We ran PBE on ordered Ga$_{0.5}$Al$_{0.5}$N (No. 156) ((0001) in-plane biaxial strain of +1%, no out-of-plane cell relaxation) and found that its E(ε) − E(0) is 3.129 meV per atom and its average in-plane stress (tensile positive) is 4.474 GPa.

When RuNi$_{3}$Si$_{4}$ (No. 6) (under biaxial strain of +0.5% in the (001) plane) is calculated with CHGNet 0.3.0 (machine-learned potential), the E(ε) − E(0) is 0.200 meV per atom and the average in-plane stress (tensile positive) is 0.508 GPa.

When CaZn$_{2}$ (No. 191) (under biaxial strain of +2% in the (0001) plane) is calculated with r2SCAN (remark: doubtful), the E(ε) − E(0) is 2.635 meV per atom.

We ran PET-OMat-S (machine-learned potential) on Ta$_{2}$MoC$_{3}$ (No. 139) (-2% [100] uniaxial strain) and found that its E(ε) − E(0) is 6.579 meV per atom and its uniaxial normal stress (compression negative) is -9.777 GPa.

We ran HSE06 on half-Heusler TiPtGe (F-43m) (+0.5% biaxial strain in the (111) plane) (remark: doubtful: it includes the strain energy of another functional's geometry) and found that its E(ε) − E(0) is 0.316 meV per atom.

When Sb$_{2}$SeTe$_{2}$ (No. 12) (under biaxial strain of +1% in the (001) plane) is calculated with PET-OMAD-S+D3(BJ) (machine-learned potential), the E(ε) − E(0) is 0.696 meV per atom and the average in-plane stress (tensile positive) is 0.389 GPa.

We ran PET-OMat-S (machine-learned potential) on Pb$_{5}$Ge$_{11}$ (No. 156) (under biaxial strain of +1% in the (0001) plane) and found that its E(ε) − E(0) is 1.659 meV per atom and its average in-plane stress (tensile positive) is 0.881 GPa.

We ran PBEsol on Sb4Se2STe3 (Cm) (+4.5% biaxial strain in the (010) plane, other dimensions held) and found that its E(ε) − E(0) is 17.71 meV per atom and its average in-plane stress (tensile positive) is 1.873 GPa.

We ran rigid-ion Morse (force field) on ordered Ge$_{0.5}$Si$_{0.5}$O$_{2}$ (No. 65) (+2.4% [001] uniaxial strain) and found that its E(ε) − E(0) is 6.148 meV per atom and its uniaxial normal stress (compression negative) is 9.055 GPa.

When ordered Mg$_{0.5}$Zn$_{0.5}$Se (No. 123) (under +6.75% shear between [110] and [001]) is calculated with PBE, the E(ε) − E(0) is 11.02 meV per atom and the shear stress τ is 2.552 GPa.

When CuZn (No. 166) (under biaxial strain of +0.75% in the (0001) plane) is calculated with PBE (remark: doubtful), the E(ε) − E(0) is 1.370 meV per atom.

When ordered Cd$_{0.5}$Hg$_{0.5}$S (No. 25) (under biaxial strain of -3% in the (100) plane) is calculated with PET-OMat-S (machine-learned potential), the E(ε) − E(0) is 12.26 meV per atom and the average in-plane stress (tensile positive) is -2.457 GPa.

We ran PBEsol on ordered Al$_{0.75}$Ga$_{0.25}$N (No. 221) ((001) in-plane biaxial strain of +2.25%, no out-of-plane cell relaxation) and found that its E(ε) − E(0) is 14.62 meV per atom and its average in-plane stress (tensile positive) is 11.60 GPa.

We ran PET-MAD-S 1.6 (machine-learned potential) on TaNbW2 (P2/m) (-2% uniaxial strain along [100]) and found that its E(ε) − E(0) is 4.668 meV per atom and its uniaxial normal stress (compression negative) is -4.571 GPa.

When a sheet of Ga6TeSe2S3 (+1.6% uniaxial strain along a shortest lattice vector) is calculated with r2SCAN, the E(ε) − E(0) is 1.651 meV per atom and the uniaxial membrane stress (negative in compression) is 1.150 N/m.

We ran Stillinger-Weber (force field) on Zn2SSe (P3m1) (+3% biaxial strain in the (11-20) plane, other dimensions held) and found that its E(ε) − E(0) is 21.01 meV per atom and its average in-plane stress (tensile positive) is 4.980 GPa.

When ZrMoTe$_{4}$ (No. 187) (under biaxial strain of +4.5% in the (0001) plane) is calculated with rev-vdW-DF2, the E(ε) − E(0) is 36.19 meV per atom and the average in-plane stress (tensile positive) is 4.537 GPa.

When Sc3AlN4 (P21/m) (-3.6% biaxial strain in the (001) plane) is calculated with PBEsol, the E(ε) − E(0) is 47.97 meV per atom and the average in-plane stress (tensile positive) is -21.28 GPa.

We ran r2SCAN on TiSn3S4Se4 (C2/m) (+1% biaxial strain in the (010) plane) and found that its E(ε) − E(0) is 1.226 meV per atom and its average in-plane stress (tensile positive) is 0.865 GPa.

We ran SevenNet-l3i5 (machine-learned potential) on ordered Ba$_{0.5}$Sr$_{0.5}$RuO$_{3}$ (No. 123) ((001) in-plane biaxial strain of -4.5%, no out-of-plane cell relaxation) and found that its E(ε) − E(0) is 65.53 meV per atom and its average in-plane stress (tensile positive) is -19.29 GPa.

When Ca2Sc2CAs2 (P-6m2) (+3.6% uniaxial strain along [0001], other dimensions held) is calculated with r2SCAN, the E(ε) − E(0) is 11.36 meV per atom and the uniaxial normal stress (compression negative) is 4.177 GPa.

When ordered Ga$_{0.5}$Al$_{0.5}$P (No. 160) (under biaxial strain of +4.5% in the (0001) plane) is calculated with GFN1-xTB (tight binding), the E(ε) − E(0) is 38.03 meV per atom and the average in-plane stress (tensile positive) is 5.696 GPa.

We ran PBEsol on GeTi$_{3}$O$_{8}$ (No. 160) (under biaxial strain of +1.2% in the (0001) plane) and found that its E(ε) − E(0) is 2.226 meV per atom and its average in-plane stress (tensile positive) is 1.390 GPa.

When Ruddlesden-Popper Sr2ZrO4 (I4/mmm) (-2.4% uniaxial strain along [001]) is calculated with PET-OMAD-S (machine-learned potential), the E(ε) − E(0) is 5.747 meV per atom and the uniaxial normal stress (compression negative) is -5.098 GPa.